DFT results

- (0001) face of β-Si<sub>3</sub>N<sub>4</sub> with 6.0 × 10¹⁴ OH/cm² and 6.0 × 10¹⁴ NH/cm², one impact of a neutral 25 eV Ar atom, normal impact, aimed 0.1 Å from the top Si atom, perpendicular distances of the path 0.96 Å to O 1.2 Å above the top and 1.84 Å to H 1.1 Å above the top, slab temperature 0 K, depth zero at the host's highest atom, positive into the slab, negative above: r2SCAN molecular dynamics (remark: the total energy wasn't well conserved; one trajectory, not a mean) kinetic energy of the slab (at 161 fs) 6.00 eV, kinetic energy of the slab (at 201.1 fs) 5.42 eV
- hydroxylated monoclinic HfO2(-111), with 2.3 terminal OH, 2.3 bridging OH and 2.3 H2O per nm², one impact of a neutral 25 eV Ar atom, perpendicular impact on a slab at 0 K, lateral offsets of 1.16 Å from H lying 0.2 Å above the uppermost host atom and 1.18 Å from O lying 0.3 Å below it, depth positive below that atom: r2SCAN molecular dynamics (remark: the total energy wasn't well conserved; one trajectory, not a mean) kinetic energy of the slab (at 129.5 fs) 7.59 eV, kinetic energy of the slab (at 170.2 fs) 6.88 eV, kinetic energy of the slab (at 454 fs) 6.56 eV
- Si(111)-H (one H per top Si atom) with Br substituted for H at 7.8 nm⁻², one impact of a neutral 25 eV Ar atom, incident along the surface normal, aim point 0.1 Å from the topmost Si, trajectory 0.10 Å from Br (2.2 Å above the top) and 0.10 Å from a top Si, T = 0 K, depth measured down from the topmost host atom (negative above): r2SCAN molecular dynamics (remark: one trajectory, not a mean) kinetic energy of the slab (at 48.1 fs) 16.60 eV, kinetic energy of the slab (at 88.7 fs) 11.74 eV, kinetic energy of the slab (at 465.4 fs) 2.44 eV